Simulation summary

When a C atom (bonded to 3 H and Ga; one of 3 alike) of intact adsorbed GaMe3 on silanol-terminated SiO2 (α-cristobalite, (101) face) with 4.9 single ≡Si–OH sites per nm² (coverage 0.61 per nm²) is calculated with PBEsol ΔSCF on r²SCAN+rVV10 geometries (remark: not checked against measurements), the C 1s core-level shift (CLS) referenced to C with 3 H and one Ga as bonded neighbors in the free TMGa molecule is -0.79 eV.
We ran LAK with a full core hole on r²SCAN geometries on an O atom (neighbours Zn at 2.12 Å (which has 4 O), In at 2.13 Å (5 O), In at 2.16 Å (5 O), Zn at 2.17 Å (5 O); 2.27 Å from the defect) at an O vacancy (charge +2; the missing O was bonded to 1 In and 3 Zn; nearest metals Zn at 2.0 Å, In at 2.3 Å, Zn at 2.4 Å, Zn at 2.5 Å and In at 3.6 Å) in amorphous multicomponent oxide with In, Ga and Zn cations in a mole ratio of 5:1:6 (1 eV broadening, energy scale calibrated to ZnO's measured peak) (remark: such values missed their lab check; a learned potential made the glass) and found that its O K-edge XAS peak position (5th of 6 peaks) is 543.7 eV and its O K-edge XAS peak position (6th of 6 peaks) is 546.7 eV.
When the F_O defect in amorphous InGaZnO4 with a low mass density of 5.24 g cm⁻³ (at an O site originally bonded to Ga at 1.80 Å, Ga at 1.87 Å, Zn at 1.95 Å) is calculated with HISS (remark: a learned potential made the glass; not checked against measurements; one site in one model; the ion has left its site, so it's more like an interstitial near a neutral vacancy), the (+/-) defect level below the bottom of the conduction band is -0.23 eV.
When ZrO2, tetragonal, S.G. P42/nmc, cation sites 6.25% Si and 6.25% Ti (stress-free, one quasi-random Zr28Si2Ti2O64 cell) is calculated with HSE06 (remark: not checked against measurements; the tetragonal cell is distorted, and is tetragonal only on average; the cell is held, and may deform if free), the mean high-frequency relative permittivity is 4.66.
We ran r²SCAN with semicore states on an O atom (bonded to 3 Ga at 1.85 to 1.96 Å) in non-crystalline Ga2O3 (defect-free, quenched sample 4) (remark: such values missed their lab check; a learned potential made the glass) and found that its ¹⁷O quadrupole coupling C_Q (eQV_zz/h) is 5.91 MHz.
We ran rev-vdW-DF2 on the band of the Si-H stretch of SiH bonded to Ge and two Si (one mode per cell) at the reacting site after the step Si2H6(g) → Si2H5* + H* (at two bonded surface atoms (bare Ge and bare Ge)) on otherwise H-covered Si(110) (1.3 nm² cell) (remark: the product may have lower forms) and found that its d_avg of the bonds involved in the stretching mode is 1.508 angstrom.
We ran PBEsol on the band of the Si-H stretch of SiH2 bonded to two Ge (the lower in wavenumber of 2 such; one mode per cell) at the reacting site before the step Cl* + H* → HCl(g) (with both atoms from the first of two neighbouring top atoms that aren't dimerised (SiH-Cl and SiH-H); each site atom also has an outer H) on otherwise H-covered Ge(001)-2×1, with its top layer of Si (2.6 nm² cell) (remark: not checked against measurements) and found that its infrared intensity I_⊥ (per cell, field perpendicular to the surface plane) is 4.2 km/mol.
When the reaction CH3CH2CH* → CH3CH2C* + H* on Sc/Si-terminated ScSi(010) (axes c < a < b) is calculated with harmonic transition-state theory on rev-vdW-DF2 (remark: this method missed its lab check on barriers; the program warned about an electronic state), the log10 of the forward rate constant in s⁻¹ at 200 °C is 5.3, the log10 of the forward rate constant in s⁻¹ at 300 °C is 6.8, the log10 of the forward rate constant in s⁻¹ at 400 °C is 7.8 and the log10 of the reverse rate constant in s⁻¹ at 300 °C, per site at unit coverages is 4.4.